First-principles data

crystal & space group & functional & result \\
\hline
rhombohedral BiAlO$_3$ & - & r2SCAN meta-GGA & electron density-of-states effective mass 0.82 m_0; N$_c$ at room temperature 1.9e+19 per cm³; splitting between the lowest and second-lowest conduction bands 1.91 eV; valence-band hole effective mass 2.8 m_0; DOS effective mass m*$_{DOS}$ (holes) 9.1 m_0; N$_v$ at room temperature 6.9e+20 per cm³ \\
Zr$_2$CTe & R3m & r2SCAN meta-GGA & ħω_p 2.68 eV; √⟨v_F²⟩ 5.25 ×10⁵ m/s; λ × ρ$_0$ 36.6 ×10⁻¹⁶ Ω m²; ω$_p$,min 2.25 eV; plasma frequency along the direction where it is highest 2.87 eV; resistivity–mean free path product along the best axis 31.8 ×10⁻¹⁶ Ω m² \\
Ag4Au7Zn & P-1 & r2SCAN meta-GGA & average atomic basin volume of silver from Bader analysis 16.3 Å³; average atomic basin volume of gold from Bader analysis 19.5 Å³; average atomic basin volume of zinc from Bader analysis 12.2 Å³ \\
La$_3$Au$_2$As$_4$ & C2/m & r²SCAN+rVV10 & La 5d orbital occupancy per atom 2.0; La 4f orbital occupancy per atom 0.2; normalized first moment of the occupied La 4f projected density of states about E$_F$ -1.47 eV; Au 5d orbital occupancy per atom 9.6; normalized first moment of the occupied Au 5d projected density of states about E$_F$ -4.52 eV; As 4s orbital occupancy per atom 1.6 \\